Computed values

We ran r2SCAN+rVV10 on the band of the bend of CH bonded to two C and Ru (mixed with the C-C stretch of CH bonded to two C and Ru; the highest in wavenumber of 7 such; 3 modes per cell) at the reacting site after the step RuCp2 → C10H9Ru* + H* (RuCp2 dissociates at a C-H bond of a ring) on O/Ir(111) at θ = 1/4 ML, fcc hollow sites, (2×2) (computational cell 1.0 nm² in area) (remark: such values missed their lab check in r2SCAN+rVV10; the product may have lower forms) and found that its intensity-weighted harmonic frequency ΣI_iω_i/ΣI_i is 1427 1/cm and its harmonic frequency with H replaced by D is 1307 1/cm.
We ran r²SCAN on a Sc dopant on a Si site (Sc(Si)) in TaSi2 (tantalum disilicide) [P6222, No. 180] and found that its partial charge on scandium from Bader analysis is 1.38 e, its Sc magnetic moment is 0 μ_B, its defect relaxation volume is 10.2 Å^3, its shortest Sc-Si interatomic distance is 2.64 angstrom and its shortest Sc-Ta interatomic distance is 2.74 angstrom.